Computed values

## trigonal La2STeH2 (space group P-3m1, trigonal), +2% uniaxial strain along [1-100]
PBEsol+D3(BJ) results
average electron effective mass: 0.36 m0

## Al5PSb4 (space group R3m), +1% biaxial strain in the (0001) plane
r2SCAN meta-GGA results
average electron effective mass: 0.17 m0

## LuCuO2 (space group R-3m)
DFT (PBEsol) results
average electron effective mass: 0.64 m0

## Li2BaSiO4 (space group I-42m), +2% biaxial strain in the (100) plane
HSE06 hybrid DFT results
average electron effective mass: 0.52 m0

## rhombohedral CsInBr3 (space group R-3, rhombohedral)
DFT-LDA results
average electron effective mass: 0.23 m0

## Be2Zn3S3Te2 (space group R3m), +5.4% shear strain between [0001] and [1-100]
HSE06 hybrid DFT results
average electron effective mass: 0.23 m0

## Rb2Ge2Se5 (space group P21/c), on the lattice of K2Ge2Se5
HSE06 hybrid DFT results
average electron effective mass: 0.39 m0

## orthorhombic Ti2Pd2GaSb (space group Ama2, orthorhombic), at 5 GPa
r2SCAN meta-GGA results
remark: doubtful
average electron effective mass: 1.09 m0